DFT results

With r2SCAN, we obtain for NaNb9W4S2 in P4/mmm, tetragonal a mass density of 10.02 g/cm3, an energy relative to the most stable decomposition products of 74 meV per atom, a cohesive energy of 6.36 eV/atom and a density of states at the Fermi level of 0.72 per eV per atom.
With r²SCAN+rVV10, we obtain for AgCdBeBS4 in I-4 a mass density of 4.41 g/cm3 and a cohesive energy of 4.03 eV/atom.
Calculations on PbLaBi10OSe8 in Cm, monoclinic with r²SCAN+rVV10 yield a mass density of 8.09 g/cm3, an energy relative to the most stable decomposition products of 73 meV per atom, a cohesive energy of 3.33 eV/atom and a density of states at the Fermi level of 0.16 per eV per atom.
Calculations on MgZn2-type ZrOs2 with r2SCAN yield a mass density of 15.60 g/cm3, a cohesive energy of 7.74 eV/atom and a density of states at the Fermi level of 0.802 per eV per atom.